Relaxed structures from a DFT study of these cases:
- C on O's site with added H near the interface of amorphous Al2O3 on β-Ga2O3(-201)
- C on O's site near the interface of amorphous Al2O3 on β-Ga2O3(-201)

They can include metastable forms and reference structures, such as a clean host or a free molecule. Learned potentials proposed many of the starting structures, and made any amorphous part.

A periodic cell (Al48CGa60O161, charge +2), relaxed in HSE06:
270
Lattice="10.5862 0 0 0.3246 10.5813 0 0 0 25.3893" pbc="T T T"
Al 0.477 9.921 0.021
Ga 5.973 8.669 0.135
Ga 3.691 6.643 0.231
Ga 9.893 2.242 0.337
Ga 7.837 0.136 0.407
Ga 1.715 4.216 0.442
O 3.395 4.842 0.819
O 5.456 6.931 0.788
O 7.636 9.056 1.006
O 1.01 2.641 1.052
O 0.422 5.483 1.074
O 4.785 9.95 1.098
O 9.605 0.456 1.15
O 6.673 1.432 1.242
O 3.909 1.902 1.231
O 6.221 4.005 1.15
O 8.41 6.108 1.161
O 2.622 7.684 1.286
O 10.501 8.484 1.311
O 1.86 10.417 1.308
O 8.829 3.376 1.392
Ga 6.47 5.873 2.011
Ga 4.358 3.751 2.078
Ga 2.087 1.59 2.223
Ga 1.052 7.182 2.242
Ga 8.706 8.019 2.185
Ga 3.225 9.269 2.157
Ga 5.078 0.787 2.411
Ga 7.285 2.891 2.463
Ga 9.39 4.937 2.48
Ga 10.853 10.103 2.616
O 2.77 3.203 3.145
O 4.953 5.3 3.118
O 7.132 7.357 3.14
O 3.326 0.381 3.29
O 5.521 2.513 3.325
O 9.907 6.708 3.255
O 7.68 4.622 3.354
O 2.085 6.027 3.425
O 4.299 8.184 3.412
O 1.496 8.828 3.403
O 9.265 9.451 3.444
O 0.629 1.071 3.471
O 6.465 10.25 3.502
O 8.331 1.763 3.594
O 10.531 3.919 3.566
Ga 3.798 6.49 3.937
Ga 1.669 4.352 4.049
Ga 5.999 8.529 4.001
Ga 7.8 0.101 4.146
Ga 10.015 2.256 4.14
Ga 3.206 0.515 5.143
Ga 9.771 6.872 5.12
Ga 5.392 2.638 5.177
Ga 7.572 4.753 5.198
Ga 1.399 8.948 5.237
O 4.901 0.958 5.721
O 9.271 5.203 5.726
O 0.856 7.28 5.741
O 7.077 3.077 5.761
O 3.686 6.601 5.849
O 3.077 9.434 5.752
O 1.509 4.485 5.919
O 6.429 5.948 5.942
O 5.879 8.699 5.891
O 7.692 0.254 5.994
O 2.075 1.706 5.962
O 9.871 2.384 5.99
O 4.248 3.824 5.953
O 8.628 8.038 5.951
O 10.814 10.155 5.989
Ga 2.679 3.256 6.946
Ga 4.867 5.381 6.916
Ga 1.913 6.228 6.931
Ga 7.07 7.47 6.939
Ga 4.115 8.343 6.923
Ga 0.515 1.133 6.965
Ga 8.11 2.027 7.01
Ga 10.288 4.141 6.969
Ga 9.247 9.578 6.959
Ga 6.266 10.475 6.958
O 2.538 7.774 7.939
O 9.318 0.774 7.993
O 6.547 1.444 8.028
O 0.906 2.906 7.968
O 8.738 3.565 8.034
O 3.124 5.037 7.966
O 0.361 5.652 8.002
O 5.293 7.114 7.962
O 7.473 9.22 7.973
O 4.733 9.886 7.978
O 1.55 0.072 8.226
O 3.701 2.204 8.211
O 5.903 4.34 8.228
O 8.089 6.418 8.236
O 10.266 8.534 8.233
Ga 3.253 0.506 8.732
Ga 5.381 2.673 8.735
Ga 1.394 8.955 8.74
Ga 7.591 4.756 8.838
Ga 9.791 6.846 8.776
Ga 9.242 0.89 9.828
Ga 0.726 3.08 9.805
Ga 2.99 5.195 9.816
Ga 5.206 7.177 9.815
Ga 7.387 9.309 9.81
O 2.434 3.524 10.323
O 0.327 1.372 10.375
O 6.863 7.674 10.423
O 9.021 9.836 10.45
O 4.681 5.548 10.459
O 3.219 0.634 10.629
O 5.255 2.716 10.647
O 9.683 6.999 10.65
O 4.011 8.351 10.588
O 1.279 9.094 10.605
O 6.215 10.507 10.623
O 8.099 2.09 10.686
O 10.184 4.223 10.686
O 7.455 4.881 10.719
O 1.832 6.337 10.67
Ga 6.53 1.508 11.377
Ga 3.436 2.514 11.521
Ga 4.627 9.839 11.515
Ga 1.349 0.272 11.585
Ga 0.261 5.766 11.672
Ga 7.891 6.664 11.727
Ga 2.439 7.852 11.663
Ga 10.105 8.727 11.653
Ga 8.653 3.701 11.79
Ga 5.733 4.589 11.839
O 1.985 1.827 12.532
O 4.107 3.948 12.633
O 2.882 9.607 12.62
O 10.728 10.286 12.609
O 6.306 6.182 12.732
O 8.54 8.189 12.667
O 1.294 4.674 12.841
O 9.147 5.481 12.783
O 0.7 7.565 12.783
O 5.749 9.055 12.848
O 9.654 2.488 12.866
O 7.042 3.53 12.935
O 3.483 6.887 12.978
O 4.47 1.167 13.148
Ga 9.01 0.754 13.233
C 5.682 1.437 13.173
Ga 0.786 2.965 13.291
Ga 7.524 9.568 13.349
Ga 2.961 5.174 13.444
Ga 5.175 7.416 13.483
O 6.103 1.637 14.437
Al 2.688 9.742 14.375
Al 9.167 5.634 14.581
Al 0.513 7.728 14.587
Al 7.03 3.398 14.777
O 4.312 9.974 14.968
O 1.26 0.308 15.127
O 9.019 0.99 15.119
O 0.839 2.964 15.118
O 8.719 4.015 15.127
O 0.2 6.079 15.121
O 2.065 8.32 15.202
Al 4.535 1.014 15.295
O 5.668 4.506 15.259
O 2.889 5.096 15.255
O 7.974 6.738 15.331
O 7.203 9.603 15.269
O 5.315 7.396 15.351
O 9.91 8.828 15.392
O 3.468 2.342 15.597
Al 6.394 6.073 15.882
Al 7.425 0.657 16.031
Al 1.763 1.744 16.098
Al 9.901 2.986 16.056
Al 10.523 10.444 16.061
Al 4.027 3.986 16.176
Al 5.426 9.036 16.227
O 7.3 2.453 16.429
Al 8.395 8.318 16.407
Al 1.44 5.329 16.459
O 5.255 0.385 16.829
O 10.576 1.545 17.007
Al 2.207 8.479 17.025
O 10.65 4.265 17.151
O 8.631 10.379 17.291
O 6.844 5.348 17.408
O 1.431 6.921 17.366
O 6.713 8.298 17.399
O 3.849 9.099 17.359
O 2.725 4.415 17.489
O 0.876 9.618 17.457
O 2.36 1.082 17.659
O 5.064 3.533 17.723
O 9.242 7.237 17.702
Al 6.885 3.42 17.938
Al 3.835 0.194 18.014
Al 8.195 5.933 18.344
Al 0.64 0.575 18.452
O 8.51 4.173 18.714
Al 0.257 7.413 18.708
Al 3.839 4.193 18.792
Al 7.95 0.517 18.917
Al 10.28 4.106 18.866
O 6.774 1.898 19.062
Al 6.691 8.312 19.186
O 9.558 0.88 19.479
O 10.639 5.755 19.555
O 2.138 7.911 19.644
O 4.438 0.467 19.661
O 4.241 5.616 19.706
O 7.532 6.799 19.744
O 0.573 2.916 19.812
O 4.984 8.382 19.758
O 7.715 9.639 19.798
O 1.292 0.15 19.995
O 3.55 2.961 20.014
O 10.32 8.58 19.954
Al 5.318 2.089 20.231
Al 3.655 7.221 20.16
Al 2.005 3.08 20.825
Al 1.309 9.107 20.824
Al 4.452 9.756 20.833
Al 0.048 1.272 20.948
O 5.884 3.725 20.937
Al 9.096 9.393 21.044
Al 0.342 5.794 21.309
Al 5.062 5.299 21.352
Al 8 6.423 21.428
O 1.701 4.664 21.661
O 9.257 5.174 21.818
O 4.12 6.866 21.84
O 2.96 9.418 21.793
O 5.492 1.469 21.925
O 10.582 10.238 21.863
O 1.588 1.844 21.964
O 0.903 7.294 22.012
O 8.672 7.932 22.02
O 6.425 6.225 22.099
O 5.592 9.322 22.098
O 9.5 2.171 22.183
O 8.184 10.525 22.285
Al 5.645 3.117 22.743
O 4.312 4.369 22.728
Al 6.207 0.068 22.757
Al 5.501 7.644 22.848
Al 8.914 3.688 22.897
Al 9.274 0.632 23.22
Al 2.685 4.758 23.168
O 7.22 3.679 23.481
Al 3.125 9.4 23.585
Al 1.764 1.718 23.696
Al 1.004 7.344 23.743
Al 8.64 8.211 23.784
O 6.923 7.935 24.017
O 3.079 0.528 24.102
O 2.086 3.408 24.142
O 2.24 6.128 24.213
O 4.297 8.169 24.208
O 0.253 1.006 24.328
O 9.899 6.985 24.275
O 1.538 8.935 24.256
O 5.297 2.395 24.38
O 9.779 4.095 24.4
O 9.438 9.694 24.381
O 6.241 10.493 24.504
O 8.282 1.645 24.646
Al 4.52 0.961 25.145
Al 6.834 2.861 25.142
Al 9.606 5.592 25.314

A periodic cell (Al48CGa60O161, charge +1, net moment 1 μB), relaxed in HSE06:
270
Lattice="10.5862 0 0 0.3246 10.5813 0 0 0 25.3893" pbc="T T T"
Al 0.468 9.921 0.033
Ga 5.967 8.684 0.117
Ga 3.669 6.66 0.218
Ga 7.835 0.145 0.433
Ga 9.872 2.252 0.362
Ga 1.682 4.239 0.431
O 3.369 4.857 0.812
O 5.441 6.947 0.774
O 7.602 9.078 1.028
O 0.985 2.672 1.073
O 6.2 4.014 1.15
O 0.396 5.517 1.071
O 4.759 9.958 1.101
O 9.591 0.469 1.18
O 3.879 1.912 1.232
O 8.388 6.135 1.168
O 6.646 1.436 1.256
O 2.608 7.693 1.291
O 10.485 8.494 1.32
O 1.843 10.427 1.318
O 8.816 3.387 1.423
Ga 6.447 5.893 2.013
Ga 4.332 3.768 2.076
Ga 2.069 1.608 2.228
Ga 1.034 7.193 2.248
Ga 8.684 8.03 2.187
Ga 3.21 9.281 2.16
Ga 5.059 0.801 2.412
Ga 7.262 2.908 2.472
Ga 9.371 4.953 2.481
Ga 10.837 10.115 2.631
O 4.927 5.321 3.113
O 7.108 7.372 3.147
O 2.754 3.221 3.154
O 3.308 0.397 3.295
O 5.497 2.534 3.328
O 9.885 6.722 3.264
O 7.655 4.645 3.358
O 2.066 6.04 3.433
O 4.28 8.198 3.42
O 1.477 8.841 3.414
O 0.613 1.089 3.481
O 9.245 9.461 3.451
O 6.445 10.267 3.511
O 8.311 1.778 3.605
O 10.513 3.939 3.577
Ga 3.777 6.506 3.95
Ga 5.979 8.546 4.01
Ga 9.996 2.275 4.146
Ga 1.651 4.367 4.064
Ga 7.782 0.114 4.154
Ga 3.186 0.537 5.149
Ga 9.749 6.892 5.133
Ga 5.369 2.664 5.184
Ga 7.549 4.781 5.204
Ga 1.375 8.968 5.25
O 4.883 0.98 5.718
O 9.251 5.221 5.731
O 0.838 7.298 5.749
O 7.059 3.1 5.757
O 3.058 9.453 5.753
O 1.49 4.506 5.933
O 3.662 6.622 5.862
O 5.86 8.722 5.897
O 7.676 0.271 5.998
O 2.057 1.728 5.971
O 9.857 2.403 5.998
O 4.224 3.854 5.953
O 6.407 5.975 5.953
O 8.608 8.061 5.965
O 10.786 10.177 5.993
Ga 4.843 5.407 6.936
Ga 4.092 8.369 6.936
Ga 0.491 1.155 6.975
Ga 8.094 2.046 7.012
Ga 2.665 3.277 6.963
Ga 10.273 4.163 6.985
Ga 1.891 6.252 6.955
Ga 7.045 7.501 6.957
Ga 9.223 9.603 6.98
Ga 6.247 10.499 6.963
O 2.51 7.808 7.949
O 9.296 0.798 8.012
O 6.532 1.466 8.011
O 0.901 2.928 7.985
O 8.714 3.588 8.025
O 3.098 5.054 7.991
O 0.333 5.684 8.002
O 5.266 7.146 7.978
O 7.45 9.248 7.992
O 4.709 9.915 7.971
O 1.52 0.088 8.214
O 3.701 2.224 8.212
O 5.883 4.359 8.222
O 8.069 6.443 8.237
O 10.244 8.558 8.247
Ga 3.221 0.528 8.726
Ga 5.384 2.685 8.751
Ga 7.567 4.781 8.822
Ga 9.766 6.872 8.791
Ga 1.366 8.985 8.766
Ga 0.763 3.086 9.833
Ga 5.162 7.255 9.841
Ga 7.353 9.363 9.842
Ga 9.2 0.928 9.859
Ga 2.982 5.187 9.857
O 0.3 1.397 10.398
O 2.464 3.51 10.395
O 6.846 7.701 10.427
O 4.665 5.605 10.467
O 8.997 9.864 10.479
O 3.122 0.647 10.586
O 5.298 2.805 10.636
O 10.196 4.271 10.631
O 3.989 8.45 10.6
O 1.229 9.129 10.632
O 8.058 2.103 10.713
O 7.456 4.898 10.702
O 1.815 6.375 10.659
O 9.651 7.032 10.665
O 6.229 10.573 10.659
Ga 1.327 0.301 11.607
Ga 6.445 1.593 11.568
Ga 3.517 2.437 11.596
Ga 2.434 7.906 11.647
Ga 4.622 9.986 11.582
Ga 8.658 3.7 11.71
Ga 0.247 5.8 11.655
Ga 7.875 6.667 11.713
Ga 10.063 8.777 11.689
Ga 5.714 4.551 11.782
O 4.676 1.177 12.637
O 2.011 1.813 12.6
O 4.111 3.966 12.646
O 2.837 9.632 12.646
O 10.639 10.369 12.623
O 6.318 6.101 12.73
O 8.484 8.224 12.673
O 9.776 2.656 12.831
O 1.298 4.74 12.845
O 9.128 5.473 12.76
O 0.654 7.611 12.798
O 5.623 8.895 12.817
O 6.975 3.344 12.854
O 3.423 6.881 12.956
Ga 0.892 3.036 13.318
C 7.235 0.693 13.385
Ga 9.19 1.016 13.368
Ga 2.971 5.175 13.44
Ga 7.287 9.349 13.439
Ga 5.119 7.279 13.464
Al 4.631 1.103 14.399
Al 2.774 9.719 14.412
O 6.524 1.327 14.47
Al 9.215 5.528 14.559
Al 0.547 7.715 14.61
Al 7.082 3.27 14.768
O 4.445 10.082 14.885
O 8.771 3.898 15.068
O 0.233 6.04 15.107
O 1.363 0.282 15.152
O 9.255 1.142 15.229
O 0.965 2.95 15.156
O 5.735 4.43 15.208
O 2.142 8.266 15.183
O 2.954 5.067 15.251
O 8.022 6.631 15.3
O 5.343 7.331 15.316
O 7.291 9.388 15.339
O 3.695 2.27 15.351
O 9.963 8.809 15.463
Al 6.427 6.005 15.854
Al 1.999 1.713 15.98
Al 9.957 2.81 16.037
Al 4.106 3.905 16.1
Al 7.187 0.618 16.197
Al 5.55 8.995 16.188
Al 10.495 10.442 16.217
Al 1.435 5.221 16.432
Al 8.43 8.161 16.358
O 7.28 2.45 16.476
O 5.562 0.162 16.938
Al 2.307 8.373 16.994
O 0.147 1.487 17.144
O 10.596 4.2 17.126
O 3.944 9.058 17.26
O 8.703 10.497 17.322
O 2.671 4.205 17.404
O 6.866 5.29 17.386
O 1.497 6.83 17.353
O 6.761 8.109 17.378
O 1.042 9.565 17.45
O 2.641 1.078 17.553
O 5.043 3.545 17.691
O 9.294 7.157 17.685
Al 4.089 0.137 17.908
Al 6.866 3.421 17.942
Al 1.097 0.521 18.302
Al 8.203 5.892 18.338
Al 3.773 4.133 18.743
Al 0.307 7.378 18.709
O 8.486 4.142 18.758
Al 10.251 4.062 18.846
Al 7.795 0.486 18.952
O 6.673 1.908 19.057
Al 6.644 8.213 19.149
O 10.664 5.705 19.542
O 4.42 0.429 19.639
O 2.105 7.904 19.614
O 4.146 5.562 19.682
O 7.508 6.735 19.725
O 4.933 8.32 19.719
O 0.476 2.851 19.834
O 7.553 9.577 19.76
O 10.305 8.566 19.916
O 1.169 0.178 19.956
O 9.141 0.663 19.981
O 3.482 2.919 19.991
Al 3.6 7.179 20.144
Al 5.254 2.072 20.239
Al 1.939 3.044 20.821
Al 1.244 9.098 20.83
Al 4.441 9.708 20.79
Al 10.542 1.25 20.949
O 5.822 3.708 20.937
Al 9.085 9.556 20.924
Al 5.026 5.284 21.339
Al 0.313 5.775 21.3
Al 7.991 6.459 21.416
O 1.662 4.632 21.657
O 2.932 9.412 21.746
O 9.231 5.189 21.826
O 4.091 6.847 21.816
O 5.456 1.456 21.929
O 8.66 7.99 21.937
O 10.628 10.197 21.941
O 1.561 1.809 21.961
O 0.902 7.276 21.986
O 6.402 6.225 22.074
O 5.555 9.307 22.082
O 9.503 2.181 22.261
O 8.163 10.497 22.355
Al 5.612 3.109 22.743
O 4.283 4.37 22.736
Al 6.172 0.05 22.755
Al 5.484 7.634 22.832
Al 8.889 3.704 22.918
Al 9.272 0.622 23.244
Al 2.649 4.745 23.16
O 7.186 3.674 23.482
Al 3.102 9.397 23.546
Al 1.731 1.71 23.689
Al 0.976 7.351 23.719
Al 8.626 8.284 23.685
O 6.917 7.956 23.989
O 3.049 0.519 24.092
O 2.052 3.401 24.143
O 2.197 6.119 24.204
O 9.865 7.028 24.239
O 4.266 8.154 24.183
O 1.528 8.931 24.253
O 0.238 1.011 24.368
O 5.265 2.39 24.384
O 9.74 4.141 24.419
O 9.424 9.71 24.421
O 6.186 10.484 24.5
O 8.26 1.66 24.685
Al 4.481 0.955 25.145
Al 6.802 2.858 25.143
Al 9.58 5.652 25.304

A periodic cell (Al48CGa60O161, charge +1, net moment 1 μB), relaxed in HSE06:
270
Lattice="10.5862 0 0 0.3246 10.5813 0 0 0 25.3893" pbc="T T T"
Al 0.46 9.942 0.013
Ga 5.969 8.689 0.102
Ga 3.668 6.669 0.204
Ga 9.869 2.263 0.339
Ga 7.829 0.151 0.41
Ga 1.679 4.245 0.422
O 3.363 4.867 0.815
O 5.439 6.955 0.771
O 7.598 9.088 1.026
O 0.978 2.682 1.074
O 6.202 4.023 1.148
O 0.389 5.523 1.069
O 4.759 9.959 1.099
O 9.588 0.473 1.168
O 3.876 1.916 1.229
O 8.387 6.144 1.163
O 6.647 1.437 1.258
O 2.61 7.694 1.296
O 10.481 8.499 1.317
O 1.84 10.432 1.315
O 8.818 3.389 1.42
Ga 6.446 5.897 2.003
Ga 4.33 3.771 2.067
Ga 3.213 9.287 2.149
Ga 2.066 1.611 2.218
Ga 1.031 7.197 2.242
Ga 8.682 8.034 2.175
Ga 5.064 0.801 2.398
Ga 7.264 2.908 2.463
Ga 9.375 4.953 2.469
Ga 10.835 10.116 2.616
O 4.927 5.324 3.113
O 7.111 7.374 3.149
O 2.753 3.22 3.157
O 3.307 0.398 3.288
O 5.495 2.538 3.32
O 9.884 6.724 3.265
O 7.657 4.649 3.35
O 2.059 6.046 3.445
O 4.279 8.205 3.429
O 1.472 8.843 3.415
O 0.612 1.083 3.484
O 9.249 9.46 3.456
O 6.442 10.272 3.517
O 8.309 1.782 3.609
O 10.507 3.94 3.585
Ga 3.775 6.509 3.942
Ga 5.981 8.55 4.006
Ga 7.784 0.114 4.146
Ga 9.997 2.271 4.145
Ga 1.648 4.366 4.06
Ga 3.184 0.535 5.137
Ga 9.747 6.893 5.13
Ga 5.365 2.666 5.169
Ga 7.551 4.782 5.191
Ga 1.375 8.97 5.247
O 4.879 0.983 5.708
O 7.055 3.103 5.745
O 9.248 5.223 5.733
O 0.827 7.308 5.765
O 3.057 9.456 5.757
O 4.221 3.85 5.949
O 1.483 4.498 5.937
O 3.663 6.624 5.866
O 5.878 8.728 5.907
O 7.685 0.265 5.999
O 2.057 1.721 5.972
O 9.858 2.378 6.008
O 6.41 5.973 5.953
O 8.62 8.059 6.002
O 10.796 10.163 6.04
Ga 4.844 5.4 6.929
Ga 4.086 8.369 6.936
Ga 6.241 10.505 6.945
Ga 0.511 1.148 6.989
Ga 8.088 2.045 6.988
Ga 2.669 3.266 6.961
Ga 10.278 4.163 6.983
Ga 1.89 6.25 6.95
Ga 7.047 7.491 6.961
Ga 9.223 9.604 7.002
O 6.526 1.469 7.987
O 0.898 2.913 7.995
O 8.72 3.583 8.004
O 3.095 5.044 7.981
O 0.328 5.696 7.998
O 5.274 7.153 7.975
O 2.497 7.809 7.95
O 7.464 9.28 8.034
O 4.713 9.909 7.972
O 9.268 0.778 8.054
O 3.699 2.205 8.208
O 5.885 4.352 8.211
O 8.07 6.448 8.248
O 1.525 0.087 8.252
O 10.19 8.613 8.366
Ga 5.381 2.677 8.747
Ga 3.237 0.516 8.763
Ga 7.573 4.771 8.804
Ga 9.767 6.875 8.807
Ga 1.363 8.98 8.788
Ga 9.136 1.085 9.85
Ga 0.783 3.054 9.849
Ga 2.978 5.165 9.843
Ga 5.17 7.27 9.836
Ga 7.186 9.437 9.837
O 0.252 1.377 10.432
O 2.473 3.49 10.397
O 4.662 5.617 10.428
O 6.853 7.75 10.44
O 5.723 0.088 10.534
O 7.958 2.277 10.546
O 3.076 0.652 10.625
O 5.241 2.836 10.617
O 10.21 4.263 10.603
O 3.995 8.46 10.589
O 7.466 4.95 10.672
O 1.832 6.347 10.663
O 9.692 7.033 10.685
O 1.223 9.076 10.658
O 8.666 10.193 10.915
Ga 1.36 0.277 11.619
Ga 6.391 1.649 11.579
Ga 4.602 9.997 11.641
Ga 3.5 2.441 11.653
Ga 8.669 3.713 11.675
Ga 5.679 4.575 11.702
Ga 0.283 5.738 11.674
Ga 7.899 6.634 11.699
Ga 2.496 7.86 11.655
Ga 10.2 8.626 11.851
C 7.84 0.126 12.173
O 1.986 1.811 12.63
O 4.755 1.189 12.693
O 6.922 3.287 12.714
O 4.127 3.969 12.651
O 6.333 6.076 12.7
O 8.582 8.086 12.718
O 2.895 9.599 12.66
O 10.797 10.239 12.675
O 9.745 2.611 12.798
O 1.32 4.672 12.842
O 9.136 5.396 12.758
O 5.661 8.889 12.793
O 3.481 6.834 12.94
O 0.752 7.476 12.85
Ga 9.257 0.919 13.273
Ga 7.36 9.331 13.333
Ga 0.837 3.009 13.399
Ga 2.973 5.153 13.466
Ga 5.165 7.269 13.474
Al 2.798 9.717 14.436
Al 4.686 1.193 14.51
Al 6.911 3.363 14.526
Al 9.155 5.49 14.588
Al 0.605 7.603 14.672
O 6.359 1.698 14.873
O 4.46 10.138 14.902
O 8.568 3.866 15.039
O 1.31 0.24 15.13
O 9.081 0.947 15.107
O 0.205 5.936 15.122
O 0.756 2.904 15.216
O 5.69 4.5 15.201
O 2.199 8.227 15.18
O 7.272 9.501 15.177
O 2.896 5.033 15.266
O 8.03 6.663 15.307
O 5.357 7.362 15.306
O 3.557 2.294 15.351
O 10.009 8.729 15.402
Al 6.453 6.054 15.906
Al 1.871 1.7 15.997
Al 7.329 0.657 16.071
Al 4.074 3.885 16.106
Al 5.579 9.058 16.141
Al 10.514 10.348 16.138
Al 9.656 2.738 16.203
Al 8.476 8.282 16.415
Al 1.378 5.139 16.46
O 5.642 0.149 16.995
O 7.963 2.267 16.992
Al 2.358 8.316 16.995
O 0.094 1.362 17.09
O 10.498 4.157 17.181
O 3.972 9.057 17.241
O 8.722 10.204 17.2
O 1.502 6.784 17.329
O 6.77 8.105 17.312
O 2.671 4.171 17.428
O 6.934 5.247 17.382
O 1.047 9.464 17.434
O 2.602 1.032 17.533
O 5.104 3.511 17.658
O 9.313 7.181 17.694
Al 4.105 0.148 17.89
Al 6.984 3.392 18.062
Al 1.067 0.43 18.271
Al 8.215 5.932 18.354
Al 3.826 4.109 18.728
Al 0.326 7.406 18.683
Al 7.798 0.515 18.805
Al 10.22 4.093 18.913
O 8.469 4.237 18.951
O 6.639 1.902 19.134
Al 6.635 8.26 19.094
O 10.698 5.736 19.547
O 4.386 0.435 19.638
O 2.12 7.908 19.588
O 4.176 5.558 19.657
O 7.484 6.795 19.706
O 4.933 8.332 19.696
O 7.556 9.618 19.687
O 0.465 2.862 19.848
O 1.164 0.173 19.939
O 9.145 0.676 19.874
O 10.312 8.577 19.907
O 3.489 2.927 19.991
Al 3.615 7.173 20.109
Al 5.231 2.057 20.261
Al 1.94 3.056 20.81
Al 1.239 9.105 20.823
Al 4.421 9.708 20.773
Al 10.524 1.268 20.895
Al 9.066 9.594 20.856
O 5.812 3.71 20.954
Al 5.03 5.291 21.332
Al 0.323 5.808 21.297
Al 7.986 6.488 21.384
O 1.662 4.648 21.656
O 2.919 9.42 21.743
O 9.237 5.227 21.826
O 4.093 6.857 21.791
O 1.563 1.818 21.946
O 8.651 8.022 21.906
O 10.6 10.233 21.905
O 5.412 1.465 21.957
O 0.911 7.308 21.985
O 6.408 6.236 22.064
O 5.539 9.316 22.071
O 9.488 2.202 22.232
O 8.146 10.526 22.319
Al 6.16 0.059 22.74
Al 5.603 3.125 22.745
O 4.285 4.398 22.749
Al 5.483 7.642 22.81
Al 8.884 3.728 22.895
Al 9.262 0.639 23.204
Al 2.645 4.756 23.155
O 7.184 3.691 23.479
Al 3.102 9.407 23.536
Al 1.728 1.718 23.668
Al 0.976 7.368 23.716
Al 8.624 8.301 23.651
O 6.917 7.971 23.974
O 3.045 0.528 24.089
O 2.049 3.408 24.139
O 2.19 6.128 24.205
O 9.863 7.045 24.229
O 4.263 8.156 24.174
O 1.526 8.948 24.252
O 0.232 1.027 24.354
O 5.263 2.412 24.394
O 9.734 4.151 24.411
O 9.414 9.728 24.398
O 6.187 10.496 24.494
O 8.254 1.674 24.679
Al 4.479 0.97 25.131
Al 6.807 2.876 25.131
Al 9.576 5.667 25.29
